rev-vdW-DF2 gives orthorhombic AgS2TaO7 (space group Cmcm, orthorhombic) (ε_biax = +1.6% in the (100) plane) a calculated band gap of 2.3 eV.

PBEsol+DMFT predicts that trigonal Sr3NiSb2O9 (space group P-3m1, trigonal) has a calculated band gap of 1.8 eV.

hybrid DFT (HSE06) predicts that cubic MgMnAu2 (space group Fm-3m, cubic) has a calculated band gap of 0.0 eV.

HSE12 gives monoclinic ordered Al0.75Ga0.25O (space group C2, monoclinic) (ε_biax = -1% in the (001) plane) a calculated band gap of 3.5 eV.

SCAN gives rhombohedral TaS2 (space group R-3m, rhombohedral) (external pressure of 1.5 GPa) a calculated band gap of 0.0 eV.

Measurements on unstrained FeB (Pnma) find a band gap of 0 eV (a metal, no gap). mBEEF predicts that hexagonal FeB (space group P-6m2, hexagonal) (uniaxial strain ∥ [1-100]: +1.5%) has a calculated band gap of 0.0 eV.

DFT (LDA) predicts that monoclinic K2Ga2As3 (space group P21/c, monoclinic) (uniaxial strain ∥ [100]: +2.25%) has a calculated band gap of 0.8 eV.

DFT (r2SCAN) gives tetragonal Mg3BN3 (space group P4/mmm, tetragonal) (ε_biax = +2% in the (001) plane) a calculated band gap of 0.4 eV.